{"compound": "C1 N1 Nb2", "space_group": "C2/m", "system": "[100] axis strained by +4.5%, remaining dimensions unchanged", "method": "r²SCAN", "average DOS within approximately ±0.4 eV of the Fermi level [states/eV per atom]": 0.335, "E(ε) − E(0) [meV per atom]": 33.15, "applied uniaxial stress (σ > 0 for tension) [GPa]": 19.42}
{"compound": "P2 S1 Se1 Th2", "space_group": "P2_1/m", "system": "at 4 GPa", "method": "LAK", "average DOS within approximately ±0.4 eV of the Fermi level [states/eV per atom]": 0.218}
{"compound": "C5 Hf5 O2", "space_group": "C2/m", "system": "in the Hf5N5O2 lattice", "method": "r²SCAN", "average DOS within approximately ±0.4 eV of the Fermi level [states/eV per atom]": 0.192}
{"compound": "Au1 Cu1 Mn2 Sb2", "space_group": "Cm", "system": "under uniaxial strain of +1% in the [001] direction", "method": "RPBE", "average DOS within approximately ±0.4 eV of the Fermi level [states/eV per atom]": 0.269, "highest spin moment of any atom [Bohr magnetons]": 4.391}
{"compound": "Ti1 Zn2", "space_group": "P6_3/mmc", "method": "TPSS", "average DOS within approximately ±0.4 eV of the Fermi level [states/eV per atom]": 0.659, "DOS spin polarization near EF [%]": -13.31, "highest spin moment of any atom [Bohr magnetons]": 0.957}
{"compound": "MnWO4", "space_group": "Cmmm", "system": "spins ferromagnetic", "method": "GGA-PBE", "average DOS within approximately ±0.4 eV of the Fermi level [states/eV per atom]": 0.348, "DOS spin polarization near EF [%]": 29.52, "highest spin moment of any atom [Bohr magnetons]": 3.520, "observed": "MnWO4 (P2/c): ordered moment 4.42 μB (for Mn)"}
{"compound": "Al8 Ta1 Ti3", "space_group": "Imm2", "system": "under biaxial strain of +2% in the (010) plane", "method": "r²SCAN", "average DOS within approximately ±0.4 eV of the Fermi level [states/eV per atom]": 0.451, "E(ε) − E(0) [meV per atom]": 9.023, "mean in-plane normal stress in the tension-positive convention [GPa]": 4.580}
{"compound": "AlB5P6", "space_group": "Amm2", "method": "PBE+D3", "average DOS within approximately ±0.4 eV of the Fermi level [states/eV per atom]": 0.045}
{"compound": "HfZr6TiN8", "space_group": "P2/m", "system": "+3% uniaxial strain along [010]", "method": "GGA-PBEsol", "average DOS within approximately ±0.4 eV of the Fermi level [states/eV per atom]": 0.338, "E(ε) − E(0) [meV per atom]": 11.06, "applied uniaxial stress (σ > 0 for tension) [GPa]": 10.22}
{"compound": "As1 Nb3 P2", "space_group": "Cm", "system": "Cm ordering, 25% unlike pairs", "method": "r²SCAN", "average DOS within approximately ±0.4 eV of the Fermi level [states/eV per atom]": 0.238}
{"compound": "WMn3Co4P4", "space_group": "Pm", "method": "GGA-PBE", "average DOS within approximately ±0.4 eV of the Fermi level [states/eV per atom]": 0.576, "DOS spin polarization near EF [%]": -9.39, "highest spin moment of any atom [Bohr magnetons]": 2.916}
{"compound": "ZrAs2", "space_group": "Pnma", "system": "+3% biaxial strain in the (100) plane", "method": "GGA-PBEsol", "average DOS within approximately ±0.4 eV of the Fermi level [states/eV per atom]": 0.225}
{"compound": "C2 Cr1 Ta2", "space_group": "R-3m", "system": "FM state", "method": "GGA-PBEsol", "average DOS within approximately ±0.4 eV of the Fermi level [states/eV per atom]": 0.581, "DOS spin polarization near EF [%]": 52.63, "highest spin moment of any atom [Bohr magnetons]": 1.431}
{"compound": "Mn1 Ni1", "space_group": "P4/mmm", "method": "LAK", "remark": "doubtful: the run may have ended in a false, metastable or unconverged electronic or spin state", "average DOS within approximately ±0.4 eV of the Fermi level [states/eV per atom]": 0.592, "highest spin moment of any atom [Bohr magnetons]": 3.559}
{"compound": "N6 Ti1 Zr5", "space_group": "C2/m", "method": "r2SCAN+rVV10", "average DOS within approximately ±0.4 eV of the Fermi level [states/eV per atom]": 0.353}
{"compound": "Ir1 Pt1", "space_group": "R-3m", "method": "r²SCAN", "average DOS within approximately ±0.4 eV of the Fermi level [states/eV per atom]": 1.182}
{"compound": "Mn1 Si1 Zr1", "space_group": "Pnma", "system": "spin polarization neglected", "method": "r²SCAN", "remark": "doubtful", "average DOS within approximately ±0.4 eV of the Fermi level [states/eV per atom]": 0.940}
{"compound": "Si8 Ti2 V1 W1", "space_group": "C222", "system": "under biaxial strain of -1% in the (001) plane", "method": "r²SCAN", "average DOS within approximately ±0.4 eV of the Fermi level [states/eV per atom]": 0.323, "E(ε) − E(0) [meV per atom]": 3.725, "mean in-plane normal stress in the tension-positive convention [GPa]": -4.504}
{"compound": "B1 Ga2 In1 P4", "space_group": "P3m1", "system": "P3m1 ordering, 20% unlike pairs", "method": "GGA-PBE", "average DOS within approximately ±0.4 eV of the Fermi level [states/eV per atom]": 0.058}
{"compound": "Bi-I", "method": "optB86b-vdW", "remark": "doubtful", "average DOS within approximately ±0.4 eV of the Fermi level [states/eV per atom]": 0.190}
{"compound": "Nb3 Re1 S4 Se4", "space_group": "P3m1", "method": "rev-vdW-DF2", "average DOS within approximately ±0.4 eV of the Fermi level [states/eV per atom]": 0.667}
{"compound": "O4 Pt1 Rh1", "space_group": "Pmmm", "method": "GGA-PBE", "average DOS within approximately ±0.4 eV of the Fermi level [states/eV per atom]": 0.575}
{"compound": "Cd1 Se2 Sn2 Te1", "space_group": "C2", "system": "C2 ordering, 50% unlike pairs", "method": "GGA-PBEsol", "average DOS within approximately ±0.4 eV of the Fermi level [states/eV per atom]": 0.169, "ΔE vs. Imm2 order [meV per atom]": -0.913}
{"compound": "Fe1 Mn1 Na1 O4", "space_group": "Imma", "method": "GGA-PBE", "remark": "not the ground state", "average DOS within approximately ±0.4 eV of the Fermi level [states/eV per atom]": 0.453, "DOS spin polarization near EF [%]": -15.60, "highest spin moment of any atom [Bohr magnetons]": 3.635}